DFT-LDA predicts that Pb6Te3SeS2 in Pmmm has a ΔHf of -0.43 eV atom⁻¹.
vdW-DF-cx gives SrVCoP2 in I-4m2 (remark: doubtful: it includes the strain energy of another functional's geometry) a ΔHf of -0.87 eV atom⁻¹.